Calculated properties

GGA-PBEsol run on 4H-SiC, Zn in an interstitial position (Zn_i), in the lowest form on its migration path (remark: not checked against measurements) finished: min eig(Pij), elastic dipole tensor, q = +2, EF − E_VBM = 0 (positive for expansion) = 11.1 eV, middle eigenvalue of the elastic dipole tensor, charge state +2, EF at the valence band maximum (positive for lattice expansion) = 20.3 eV, largest principal value of the elastic dipole tensor in charge state +2 with the Fermi level at the VBM (positive for lattice expansion) = 20.3 eV
r²SCAN+rVV10 run on ZrO2:(Y,F) in the polar Pca2₁ phase, 12.5% cation-site Y and 6.25% anion-site F, stress-free, one quasi-random Zr28Y4O60F4 cell, lowest unconstrained path found for polarization reversal in 32 formula units finished: average volume per cation in the transition-state structure = 34.71 Å³, calculated bandgap energy (at the transition state) = 4.50 eV
PBEsol ΔSCF on r²SCAN+rVV10 geometries run on clean NiAl(110) slab, Ti atom (bonded to 4 O, and to Ni of the surface) of intact adsorbed Ti(OMe)4, coverage 1.08 per nm² (remark: not checked against measurements; less sure for a transition metal in a compound) finished: core-level Ti 2p3/2 binding-energy shift (relative to Ti bonded to 4 O in gaseous Ti(OMe)4, after adding the adsorbate-free surface's work function) = -2.10 eV
r²SCAN run on Rh (Fm-3m), under a constant hydrostatic pressure of 8 GPa, in tension along [100], other stresses relaxed, stress and strain counted from the hydrostatic state (remark: run without spin, though a magnetic state lies lower at the highest stress) finished: transverse strain perpendicular to the loading direction and to [010] at 1% tensile strain = -0.3 %, transverse strain perpendicular to the loading direction and to [010] at 2.5% tensile strain = -0.7 %, transverse strain perpendicular to the loading direction and to [010] at 5% tensile strain = -1.4 %, transverse strain perpendicular to the loading direction and to [010] at 7.5% tensile strain = -2.0 %, transverse strain perpendicular to the loading direction and to [010] at 10% tensile strain = -2.6 %
ωB97M-V//ωB97X-D3(BJ) run on the gas-phase dissociative ionization e⁻ + Si(SiH3)F3 → Si(SiH3)F2⁺ + F + 2 e⁻ (remark: not checked against measurements) finished: Eth (thermochemical, 0 K) = 14.16 eV
rev-vdW-DF2 run on reaction Zr(cyclo[CCHCHCHCH])* → Zr* + cyclo[CCHCHCHCH]* on Si-terminated ZrSi2(021) (axes c < a < b) (remark: this method missed its lab check) finished: ETS − EIS, with the adsorbed reactant as initial state = 2.36 eV
r²SCAN run on wurtzite GaN with Zn on 4.17% of the cation sites and Zr on 4.17% of the cation sites, stress-free, one quasi-random Ga44Zn2Zr2N48 cell (remark: not checked against measurements) finished: piezoelectric coupling coefficient kt^2 = 1.9 %
r²SCAN + Boltzmann transport with a constant mean free path run on D019 ZrNi3 (P63/mmc), r2SCAN structure (remark: not checked against measurements) finished: three-axis-averaged transverse orbital Δρ/ρ(0) at Bℓ = 100 T nm (ℓ the mean free path) = 1.6 %, three-axis-averaged transverse orbital Δρ/ρ(0) at Bℓ = 1000 T nm (ℓ the mean free path) = 53 %, longitudinal orbital MR ratio [ρ(B) − ρ(0)]/ρ(0) at Bℓ = 100 T nm, three-axis mean = 0.58 %, longitudinal orbital MR ratio [ρ(B) − ρ(0)]/ρ(0) at Bℓ = 1000 T nm, three-axis mean = 12 %
HSE run on (Na, Al)-codoped w-ZnO with Na on 16.7% and Al on 16.7% of cation sites, stress-free, one quasi-random Zn32Na8Al8O48 cell, single domain (remark: not checked against measurements) finished: elastic stiffness C11 = 173 GPa, elastic stiffness C12 = 92 GPa, elastic stiffness C13 = 80 GPa, elastic stiffness C33 = 159 GPa, elastic stiffness C44 = 41 GPa
GGA-PBEsol run on H/Si(001)-(2×1), band of the wag of SiH2 bonded to two Si (one mode per cell) at the reacting site before the step H* + H* → H2(g) (with one atom from each of two neighbouring top atoms that aren't dimerised (SiH-H and GeH-H); each site atom also has an outer H), 2.4 nm² cell (remark: not checked against measurements; rough, from few k-points) finished: in-plane IR intensity per cell (x + y) = 930 km/mol
B2GP-PLYP-D3(BJ)//ωB97X-D3(BJ) run on gaseous SnCl2(AsH3), name: (arsine)dichlorotin (remark: not checked against measurements) finished: IP_vert = 9.23 eV, AIE = 8.77 eV, vertical EA = 0.40 eV, adiabatic EA (anion relaxes to weakly associated fragments) = 1.32 eV, VDE of the anionic complex of weakly interacting fragments = 1.79 eV
HSE06 + one-dimensional multiphonon theory run on C (Fd-3m), As on C's site, net spin 0 μB at charge +1 and 1 μB at charge 0 (remark: from an extrapolated curve; near or past the s-wave limit, so it only shows fast capture; such values missed their lab check badly, and real capture can be far faster) finished: electron capture cross-section σn at 300 K via direct multiphonon emission, defect charge q = +1 before capture = 1.7e-13 cm², electron capture cross-section σn at 150 K via direct multiphonon emission, defect charge q = +1 before capture = 3e-13 cm², electron capture cross-section σn at 450 K via direct multiphonon emission, defect charge q = +1 before capture = 1.3e-13 cm², direct multiphonon rate coefficient for electron capture at T = 300 K into the defect with initial charge q = +1 = 2.8e-06 cm³/s, apparent activation energy for thermally activated electron capture, from σn(T) near 300 K, capture at charge +1 = -0.02 eV
rev-vdW-DF2 run on CH3NH2 on CsCl-type RuSi(110) terminated by both Ru and Si (remark: this method missed its lab check) finished: binding energy to the surface (negative if bound) = -1.17 eV, formation energy w.r.t. CH4(g) + NH3(g) + H2(g) = -0.13 eV
DD-RSH-CAM run on HfO2 (Pca21), Sr replacing Hf (SrHf) finished: zero-phonon line for electron capture in charge state -1 = 5.27 eV, relaxation energy for electron capture in charge state -1 = 1.62 eV, average phonon energy ⟨ħω⟩ for electron trapping at a defect of charge -1 = 67 meV, lower limit of the Huang-Rhys parameter for electron capture at q = -1 = 24.1, classical energy barrier to non-radiative electron capture by the defect in charge state -1 = 2.05 eV, free-to-bound emission peak (radiative electron capture, initial q = -1) = 3.65 eV
ωB97M-V/SMD//B3LYP-D4 with 12 explicit outer waters run on C5H12NO2S(1+) (solvent: water), singlet, protonated at amine N and carboxyl O; ligand, in any protonation state: L-methioninate finished: ⟨Σq_IAO⟩ of the outer waters = 0.19 e
ωB97M-V/SMD//B3LYP-D4 with no outer waters run on [MoO2(C3H5O3)(OH)(H2O)] dissolved in water, distorted octahedral, singlet, ligand bound by 1 alcohol O and 1 carboxyl O, protonated at carboxyl O; ligand, in any protonation state: L-lactate finished: Wiberg bond order from Mo to the ligand's alcohol O = 0.71, WBI(Mo–O_carboxyl) = 0.18, Wiberg bond order, Mo–oxo (minimum) = 1.69, highest WBI among the Mo–oxo bonds = 1.71, WBO(Mo–OH) = 0.75, WBI(Mo–OH₂) = 0.16
rev-vdW-DF2//r²SCAN+rVV10 run on methylated a-SiO2 slab modeling SiOCH, bearing 2.8 Si-CH3 groups and 1.4 OH groups per nm², reaction Mo(cht)(CO)3 → Mo(cht)(CO)2* + CO (Mo(cht)(CO)3 = tricarbonyl(cycloheptatriene)molybdenum), 1.45 nm² cell (remark: not checked against measurements; one patch of a glass that a learned potential made; the slab may have a lower form) finished: reaction energy to the adsorbed products, relative to the separated reactants = 0.94 eV, overall energy change of reaction from isolated reactants to isolated products = 1.08 eV, by-product desorption energy = 0.14 eV
rev-vdW-DF2//r²SCAN+rVV10 run on amorphous Si3N4 with 4.3×10¹⁴ cm⁻² NH2 and 4.3×10¹⁴ cm⁻² NH, reaction Mo(PhEt)2 → Mo(PhEt)* + PhEt (Mo(PhEt)2 = bis(ethylbenzene)molybdenum) at a full inhibitor layer of acetylacetone (enol) (bound by Hacac + NH2* → C5H7O2* + NH3; 3.4 per nm²), 1.16 nm² cell (remark: not checked against measurements; from a constrained structure, not a true saddle; its edge-sharing tetrahedra may be unusually reactive; its electronic state is in doubt; one patch of a glass that a learned potential made; the slab has a lower form) finished: ΔE‡ relative to the separated reactants = 7.28 eV, activation barrier from the adsorbed state = 8.03 eV, TS energy on the inhibited surface relative to that on the uninhibited surface, each at its best site = 6.39 eV
ωB97M(2)//PBE0-D3(BJ) run on the gas-phase reaction SiH3(OMe) → SiH2 + MeOH (remark: not checked against measurements) finished: reaction enthalpy at 298 K = 314.3 kJ/mol
ωB97M-V/C-PCM//B3LYP-D4 run on splitting of the SiF-Si surface dimer at its Si-Si bond by OH⁻ dissolved in water, on a nine-atom Si(100) cage with added H termination that models silicon, 3 further explicit waters, etchant at 1 mol/L, associative path (remark: this method missed its lab check; the change with temperature is unreliable) finished: log10 of the per-bond transition state theory rate in s⁻¹ at 80 °C in 1 M etchant = 5.5
r²SCAN with HSE06 band edges run on tetragonal BaTiO3, Rh replacing Ti (RhTi), in the growth that favours it most, with chemical potentials relative to the elements of -0.9 eV for Rh and -8.58 eV for Ti (remark: the perfect host is probably unstable at 0 K; a lower state may be missing; not checked against measurements) finished: energy of formation for net charge +3 with the electron chemical potential at the VBM = -1.56 eV
GGA-PBEsol run on (Sr, H) co-doped anatase TiO2 (1 Sr_Ti + 2 H_i in 16 f.u.), lowest arrangement found, stress-free, space group C2, the ideal anatase cell's axes a ≤ b, single domain at 0 K and fixed strain (remark: the same calculation in r2SCAN+rVV10 missed its lab check) finished: lowest principal value of the static dielectric constant κ = 28.2, intermediate principal value of the static permittivity tensor = 44.8, largest eigenvalue of the static dielectric tensor = 47.5
LAK on r²SCAN geometries run on InGaZnO4 (amorphous, low density, 5.24 g/cm³), In atom (neighbours O at 2.09, 2.11, 2.12, 2.17 and 2.22 Å; nearest metal In at 3.11 Å; 2.29 Å from the defect) at an O vacancy (charge +1; the missing O was bonded to 2 In and 1 Ga; nearest metals Ga at 1.8 Å, In at 2.3 Å, In at 2.4 Å, Ga at 3.2 Å and In at 3.4 Å) (remark: a learned potential made the glass; this form is never the stable one in HSE06) finished: spin-up minus spin-down s-electron count in the atomic PAW sphere = 0.002 electrons, np↑ − np↓ within the atomic PAW sphere = 0.001 electrons, nd↑ − nd↓ in the atom's PAW sphere = 0.004 electrons
r²SCAN run on t-ZrO2:Sr (P42/nmc) with 6.25% Sr on the cation sublattice and 3.12% charge-compensating V_O on the O sublattice, clamped to the polar phase's (001) plane at 0% biaxial strain, in its own lowest orientation, one quasi-random Zr30Sr2O62 cell (remark: not checked against measurements; the tetragonal cell is distorted, and is tetragonal only on average) finished: calculated bandgap energy (counting any defect levels) = 4.41 eV
HSE06-D3(BJ)//r²SCAN+rVV10 run on H-precovered GaN(0001), reaction site excepted, reaction C2H5* → H* + C2H4(g) (β-hydride elimination; the group's β H atom goes to a surface Ga atom that is two bonds from its site) at two neighbouring top atoms (Ga-C2H5 and Ga-H), H on three top atoms in four, 1.05 nm² cell (remark: not checked against measurements) finished: energy of reaction to the separated products = 1.86 eV, pre-desorption reaction energy (to adsorbed products) = 0.97 eV, product desorption energy = 0.89 eV
r²SCAN + a Boltzmann size-effect model run on δ-AuSn, (10-11) top surface, current along [-12-10], single crystal with fully diffuse surfaces (remark: not checked against measurements; its bulk resistivity comes from a calculation that missed its lab check) finished: thin-film resistivity at 295 K and 5 nm thickness = 21.4 μΩ-cm, thin-film resistivity at 295 K and 10 nm thickness = 16.2 μΩ-cm, thin-film resistivity at 295 K and 20 nm thickness = 13.5 μΩ-cm
PBE0-D3(BJ) on r²SCAN+rVV10 geometries run on porous methylated silica glass (SiCOH) containing two CH3 groups per three Si (modeled by Si27C18O45H54), one CO2 molecule, at one cell's bottleneck, centred 2.64 Å from the nearest atom of the undisturbed glass, closest contact C to H 2.75 Å (remark: not checked against measurements; the glass is a bond-switching model; one of the path's saddles is unconfirmed, so the barrier may be too low; a lower path may be missing) finished: Ea for permeation (highest transition state on the easiest route through the glass vs. the free gas) = -0.18 eV, percolation barrier for diffusion through the glass, measured from the deepest site = 0.15 eV
r²SCAN run on CuAl2 (I4/mcm), Mo on Cu's site finished: q_Bader(Mo) = -3.09 e, Mo magnetic moment = 0.0 μB, relaxation volume = 9.8 Å³, shortest Mo-Cu interatomic distance = 2.50 Å, shortest Mo-Al interatomic distance = 2.59 Å
RPBE//r²SCAN+rVV10 run on Au(111) with 3.4 Cl/nm² on the terrace, etch step *AuCl + *Cl → AuCl2(g) (the Au is an adatom, and takes Cl from the terrace), 1.16 nm² cell (remark: not checked against measurements) finished: energy change of the surface reaction up to the adsorbed products, without desorption = -0.77 eV, E(adsorbed product, lowest form found) − E(reactant state) = -0.78 eV
harmonic transition-state theory on RPBE//rev-vdW-DF2 run on conversion of the ring species cyclo[C(CH3)(NCH3)N(CH3)SiH]* to cyclo[C(CH3)(NCH3)N(CH3)Si]* with release of H* onto Ir(111) finished: log10 of the backward rate constant in site⁻¹ s⁻¹ at 300 °C and unit coverages = 3.3
PBE0-D3(BJ) on r²SCAN+rVV10 geometries run on glassy Al2SiO5, reaction Si-O + HF → Si-F + H-O of one molecule with one Si-O bond, at one 1.63 Å bond picked as typical, with the attacked Si bonded to 4 O, and the leaving O to 2 Si at an angle of 170° to the bond (remark: a learned potential made the glass; the highest of 2 saddles) finished: calculated Γ-point band gap of the cell at the transition state = 6.46 eV
r²SCAN+rVV10//rev-vdW-DF2 run on PH3(ads) → PH2(ads) + H(ads) on Si-terminated IrSi(011) (axes b < a < c) (remark: not checked against measurements) finished: energy of reaction with all species adsorbed separately = -0.74 eV